Q: What does SevenNet-0 (machine-learned potential) give for RbHfBr3 (P63/mmc, #194) (remark: without LO-TO splitting)?
A: The maximum zone-center phonon frequency (no LO-TO splitting) is 154 1/cm.

Task: estimate the LDA result for CsGa6 (Pm-3m) (remark: without LO-TO splitting).
Answer: maximum zone-center phonon frequency (no LO-TO splitting) 367 1/cm